Simulation summary

compound, space group, method, magnetic polarization J [T], spin polarization at the Fermi level [%]
Ru₂CuRbO₈, R3̄, r2SCAN, 0.13, 100